{"formula": "C12H20N2OSi", "sg": "P21, no. 4", "xc": "HSE", "computed least direct gap [eV]": 4.72, "computed band gap with spin-orbit coupling [eV]": 4.68}
{"formula": "Sr2LaAu6", "sg": "P6/mmm, no. 191", "xc": "r²SCAN", "width of hyperbolic range [eV]": 0.00, "mean interband ε2 from 800 to 2500 nm": 18}
{"formula": "Mg15Mn", "sg": "P-6m2, no. 187", "xc": "r²SCAN", "mean Bader charge (Mn) [e]": -4.50}
{"formula": "Sr3CaN2", "sg": "C2/m", "xc": "r2SCAN+rVV10", "elastic constant (C44) [GPa]": 18.3, "elastic constant (C55) [GPa]": 27.8, "elastic constant (C66) [GPa]": 13.3, "elastic constant (C15) [GPa]": 0.3, "elastic constant (C25) [GPa]": -9.8, "elastic constant (C35) [GPa]": -16.4}
{"formula": "Pt5In", "sg": "Cmmm, no. 65", "xc": "r²SCAN", "bulk modulus [GPa]": 234}
{"formula": "TlUCl6", "sg": "C2/m, no. 12", "xc": "r2SCAN+U", "formation energy [eV per atom]": -1.72}
{"formula": "Tl2UZrO6", "sg": "Fm-3m, no. 225", "xc": "r²SCAN", "highest NQR line (O) [MHz]": 0.270}
{"formula": "BaPt2In2", "sg": "C2/c, no. 15", "xc": "r²SCAN", "colour CIELAB (L*)": 77, "colour CIELAB (a*)": 3, "colour CIELAB (b*)": 13, "colour CIELAB (C*)": 13}